We ran TM on Ru6LaBa2Sb6 (space group No. 69) and found that its mean density of states in a window of roughly ±0.4 eV centred on EF is 0.491 states/eV per atom.
When a (0 1 0)-oriented Ag2BaTe2 surface (space group No. 62) (4.6 Å slab) is calculated with mBEEF (remark: doubtful: it includes the strain energy of another functional's geometry), the specific surface energy is 0.30 J/m^2.
When a (11-20) slab of Zr2C (dizirconium carbide) (space group No. 166) (8.3 Å slab) is calculated with PBEsol, the specific surface energy is 2.64 J/m^2.
When a (1 1 0)-oriented Fe4RuZr5 surface (space group No. 123) (4.5 Å slab) is calculated with MACE-MPA-0 (machine-learned potential), the specific surface energy is 1.71 J/m^2.
We ran r2SCAN on a neutral H interstitial in BaTiN2 (space group P4/nmm) (32-atom cell, from the pure elements) and found that its E_f is 0.81 eV.
We ran LDA on a neutral Sr-on-Pb antisite in Sr4PbO5 (space group I4) (40-atom cell, from the pure elements) (remark: doubtful: it includes the strain energy of another functional's geometry) and found that its E_f is -3.45 eV.
When HfSrPbS4 (space group No. 65) is calculated with HSE06, the density is 5.550 g/cc, the nearest-neighbor distance averaged over all atoms is 2.573 Å, the lattice constant a is 6.935 Å, the b is 14.99 Å, the c is 6.924 Å and the avg. distance from Pb to its 9 NNs is 3.325 Å.
When a nanosheet of FeTaTe2 (space group No. 156) (3-layer) is calculated with r2SCAN+rVV10, the E_vac − EF is 4.40 eV.